{"formula": "CF4 on the Si(100)-(2×1):Cl surface, one Cl on every dimer atom", "case": "adsorbed without dissociation, 0.85/nm²", "xc": "r²SCAN+rVV10", "smallest interatomic distance between non-bonded adsorbate F and surface Cl atoms [Å]": 3.20, "largest change in d(C–F) from the free to the adsorbed molecule [Å]": -0.001}